Compound & Space group & Case & Method & Remark & Result \\
\hline
an isolated pair of neutral Ru and Pd atoms & - & lowest electronic state found, relative to the separate atoms & scalar-relativistic CCSD(T) & not checked against measurements & interaction energy at a separation of 0.9 Å 325.8 eV; interaction energy at a separation of 1 Å 196.2 eV; interaction energy at a separation of 1.1 Å 120.3 eV; interaction energy at a separation of 1.2 Å 74.47 eV; interaction energy at a separation of 1.3 Å 46.31 eV; interaction energy at a separation of 1.4 Å 28.44 eV \\
gas-phase reaction SnMe3(OEt) → SnHMe3 + MeCHO & - & - & CCSD(T)//PBE0-D3(BJ) & not checked against measurements & ΔH_298K for the reaction 96.3 kJ/mol \\
low-density amorphous structure of InGaZnO$_{4}$ at 5.53 grams per cubic centimetre & - & O atom (neighbours Ga at 1.82 Å (which has 4 O), Zn at 1.96 Å (4 O), In at 2.05 Å (5 O); 3.49 Å from the defect) at an O vacancy holding one H (charge +1; as H on metal; the missing O was bonded to 1 Ga and 2 Zn; nearest metals Ga at 1.7 Å, Zn at 1.8 Å, Zn at 2.4 Å, Zn at 3.3 Å and Zn at 3.4 Å) & LAK ΔSCF on r2SCAN geometries & not checked against measurements; a learned potential made the glass; without the cell's charged background, about 0.2 eV higher per unit of positive charge & core-electron binding energy shift ΔCEBE of O 1s from the O mean in the defect-free film -0.03 eV \\
HF$_{2}$⁻-mediated Si–C bond scission in the SiCN model cluster Si(NH$_{2}$)$_{3}$-CH$_{2}$SiH$_{3}$ in water & - & 3 additional explicit water molecules, 1 M etchant, associative mechanism & ωB97M-V/C-PCM//B3LYP-D4 & this method missed its lab check & G(product complex) − G(separated reactants) at 25 °C -90.8 kJ/mol \\
BPSG with an atomic ratio B:P:Si = 3:2:14 (modeled as Si$_{28}$B$_{6}$P$_{4}$O$_{75}$) & - & reaction B-O + H2 → B-H + H-O of one molecule with one B-O bond, at one 1.36 Å bond picked for a low product, with the attacked B bonded to 3 O, and the leaving O to 1 B and 1 Si at an angle of 149° to the bond, in the product & r2SCAN+rVV10 & the glass is a bond-switching model; other bonds change too & r(B_attacked–O_leaving) 3.40 Å; distance of the molecule's attacking hydrogen atom from the attacked boron atom 1.19 Å; d(H_attacking–H_transferred) 4.07 Å; distance between the leaving-group oxygen and the transferring hydrogen 0.98 Å \\
gaseous TiF2 & - & name: titanium difluoride & B2GP-PLYP-D3(BJ)//ωB97X-D3(BJ) & - & vertical ionization energy 8.08 eV \\
amorphous In-Zn oxide (In:Zn = 1:3) & - & Zn atom (with a share of the trapped electrons; neighbours O at 1.98, 2.01 and 2.01 Å; nearest metal Zn at 2.45 Å; 2.57 Å from the defect) at interstitial H (charge -1; as a hydroxyl; nearest metals Zn at 2.3 Å, Zn at 2.5 Å, Zn at 2.6 Å, In at 2.7 Å and Zn at 3.0 Å) & DFT (r2SCAN) & a learned potential made the glass; it may ionize in a larger cell; metals trap two of the electrons, and in HSE06 such forms are almost never as stable as charge +1 & Δn$_{s}$ in the atomic sphere relative to the same atom without the defect 0.10 \\
clean α-Al$_{2}$O$_{3}$(0001) & - & F atom (bonded to Si; one of 2 alike) of intact adsorbed SiF4, adsorption density 0.73 nm⁻² & HSE06 ΔSCF on r2SCAN+rVV10 geometries & not checked against measurements; partly dissociated, with a bond stretched by over 18%; a bond of the surface opens & F 1s core-level shift with respect to Si-bound F in gaseous SiF$_{4}$ -2.37 eV \\
gas-phase dissociative ionization e⁻ + InH2(OEt) → InH(OEt)⁺ + H + 2 e⁻ & - & - & PBE0-D3(BJ)//ωB97X-D3(BJ) & not checked against measurements & thermochemical threshold at 0 K 9.60 eV \\
AlN (aluminum nitride) & No. 216 & (110) antiphase boundary, with a lateral rigid-body shift off the ideal structure, periodically repeated every 30 Å & DFT (r2SCAN) & not checked against measurements & theoretical decrease in band gap 3.109 eV; ΔE$_{v}$ relative to the perfect crystal 2.571 eV; conduction band minimum relative to that of the pristine bulk -0.538 eV \\
amorphous In-Zn oxide (In:Zn = 5:1) & - & In atom (neighbours O at 2.09, 2.13, 2.18, 2.18 and 2.18 Å; H at 1.87 Å; nearest metal In at 3.13 Å; 1.87 Å from the defect) at an O vacancy holding one H (charge -1; as H on metal; the missing O was bonded to 3 In; nearest metals In at 1.9 Å, In at 2.0 Å, In at 2.4 Å, In at 2.7 Å and Zn at 4.0 Å) & LAK on r2SCAN geometries & such values missed their lab check, which had only other elements; a learned potential made the glass; the structure isn't a minimum in HSE06; it may ionize in a larger cell; metals trap two of the electrons, and in HSE06 such forms are almost never as stable as charge +1 & quadrupole coupling constant C_Q of ¹¹⁵In 152 MHz; electric-field-gradient (EFG) asymmetry η 0.77 \\
gas-phase reaction BiH2(iPr) → BiH3 + propene & - & - & PBE0-D3(BJ)//ωB97M-V & not checked against measurements & enthalpy of activation at 298 K (one step) 202.9 kJ/mol \\
H-terminated Si(111) (one H per surface Si atom) & - & gain peak (mostly the N-C stretch of CH2 bonded to C and N) in the infrared difference spectrum (after less before, reacting groups only, field normal to the surface, 20 cm-1 line width) of the step Si-H* + Hf(NEtMe)4 → Si-Hf(NEtMe)3* + HNEtMe, cell area 1.2 nm² & r2SCAN+rVV10 & the product may have lower forms & harmonic frequency 1172 1/cm \\
Sb_S in free-standing monolayer 1T-SnS$_{2}$ & - & - & rev-vdW-DF2 & a lower bound, as the guest's own compounds aren't counted; not checked against measurements & neutral-state formation energy at Sn-rich chemical potentials, with solid antimony as the Sb source 1.56 eV; neutral-state formation energy at S-rich chemical potentials, with solid antimony as the Sb source 2.12 eV \\
gaseous LaCl2(OMe) & - & name: dichloro(methoxo)lanthanum & binary-encounter-Bethe (BEB) theory on Hartree-Fock orbitals with an ωB97M-V threshold & not checked against measurements; Hartree-Fock's electronic state may differ from DFT's & σ$_{max}$ (total electron-impact ionization) 15.6 Å²; peak position of the electron-impact ionization cross section 74 eV \\
a free-standing (-111) film of 6 cation layers cut from monoclinic (P21/c) HfO2 & - & bare, doped with 1 Ca for Hf and 1 O vacancy per 44 Å² cell, dopants in the second cation layer & PBEsol on r2SCAN+rVV10 geometries & not checked against measurements & solution energy (taking up rock-salt CaO and giving off monoclinic HfO2) 1.170 eV per Ca; dopant-induced shift in the vacuum-level step ΔE$_{vac}$ (dopant side minus far side) -0.36 eV \\
aqueous-phase reaction between HF and Ti(OH)$_{3}$(NHTi(OH)$_{3}$) producing Ti(OH)$_{3}$(NH$_{2}$) and TiF(OH)$_{3}$ & - & 1 M undissociated species in pure water, implicit solvent only & r2SCAN-D4/SMD//B3LYP-D4 & checked against only a few measurements; the continuum hydrates HF too weakly & Gibbs free energy of reaction at 25 °C -127.7 kJ/mol \\
Al (aluminum) & No. 225 & freestanding [100]-oriented nanowire, 1.51 nm in diameter,, 45 atoms/cell & PBEsol on rescaled r2SCAN geometries & this method missed its lab check on elements' work functions & work function Φ 4.18 eV \\
amorphous SiO$_{2}$ network & - & one HCl molecule, bottleneck of one cell, ring = 9 Si + 9 O, d(bottleneck center–nearest atom) = 2.05 Å in the unperturbed host, guest–host d$_{min}$ = 1.70 Å for H···O & r2SCAN+rVV10 & not checked against measurements; a learned potential made the glass & gas permeation barrier, taken as the maximum insertion energy along the easiest path through the glass with respect to the free gas 1.25 eV; diffusion barrier (highest point on the lowest-barrier path through the glass, relative to the lowest-energy site) 1.71 eV; ZPE correction to the permeation barrier 0.07 eV \\
W-doped polar orthorhombic (Pca2_1) Hf$_{0.5}$Zr$_{0.5}$O$_{2}$ with W on 12.5% of the cation sites and compensating vacancies on 6.25% of the cation sites & - & cell relaxed to zero stress, single Zr$_{14}$Hf$_{12}$W$_{4}$O$_{64}$ SQS, all units switched together through Pbcm, oxygen penetrating the cation planes & r2SCAN+rVV10 & not checked against measurements; the polar phase is strongly distorted & energy offset of the reversed-polarization state from the starting state, without dopant migration -0.1 meV per formula unit; spontaneous polarisation along c, taken as half the switched charge 83.8 μC cm⁻² \\
MoO$_{2}$Cl on Si-terminated Mo$_{5}$Si$_{3}$(110) & - & - & RPBE//rev-vdW-DF2 & the same calculation in rev-vdW-DF2 missed its lab check on binding energies & Gibbs adsorption energy within the harmonic approximation at 200 °C and 10 Pa -0.91 eV; Gibbs adsorption energy within the harmonic approximation at 300 °C and 10 Pa -0.60 eV; Gibbs adsorption energy within the harmonic approximation at 400 °C and 10 Pa -0.29 eV \\
gas-phase reaction MoOCl4 + Si(OH)(OSiH3)3 → MoO(OH)Cl3 + SiCl(OSiH3)3 & - & second reactant: a molecular model of a lone silanol; surface modeled: silica & ωB97M-V//ωB97X-D3(BJ) & not checked against measurements & enthalpic barrier at 298 K from infinitely separated reactants along the singlet reaction path 47.8 kJ/mol \\
bare tungsten(110) & - & tetrakis(ethylmethylamido)hafnium adsorbed on a full inhibitor layer of butanethiol (bound by BuSH → C4H9* + S* + ½ H2; 2.7 per nm²), 1.48 nm² supercell & r2SCAN+rVV10 & not checked against measurements & energy change on adsorption of the intact molecule (negative if bound) -1.10 eV \\
splitting of chemisorbed HBr into bromine and hydrogen adatoms on Mo(110) pre-covered by bromine at 6.2 atoms/nm² & - & surface cell area 1.12 nm² & harmonic transition-state theory on RPBE//rev-vdW-DF2 & any barrier to entering the layer is left out; the saddle is mainly another motion than the bond's breaking & common logarithm of the reaction probability per surface collision from the gas phase at 300 °C, layer blocking not included -4.1 \\